First-principles data

Crystal & Theory & Remark & Result \\
\hline
isolated Mo atom on a suspended pristine InSe monolayer & RPBE on r2SCAN+rVV10 geometries & the same calculation in r2SCAN+rVV10 missed its lab check; the top is a crossing of two electronic states; the highest hop lies on one face, not in the crossing & transition-state energy for penetration relative to the free atom -0.38 eV \\
single W atom on free-standing ML h-BN with an N-rich 5-7 tilt grain boundary (N-N bonds, misorientation 21.8°) & r2SCAN+rVV10 & this method missed its lab check; the highest hop lies on one face, not in the crossing & transition-state energy for penetration relative to the free atom 0.37 eV; E_f of the penetration transition state (μ_W = bulk W) 8.73 eV; energy at the through-sheet saddle point with respect to an adatom on the defect-free sheet 0.71 eV \\